First-principles data

## AlMe2Cl adsorbed on the bare MgO(100) surface, adsorbed without dissociation, 0.71/nm²
r²SCAN+rVV10 results
shortest bond from adsorbate Cl to surface Mg: 2.57 angstrom
shortest bond from adsorbate Al to surface O: 1.83 angstrom
largest change in d(Al–Cl) from the free to the adsorbed molecule: 0.107 angstrom
largest change in d(Al–C) from the free to the adsorbed molecule: 0.037 angstrom